DFT results

Crystal; Symmetry; Theory; Frequency of the lowest Γ-point optical mode (negative values denote imaginary frequencies) [cm⁻¹]
MgZnO2; R3m; MACE-MPA-0 (machine-learned potential); 118.1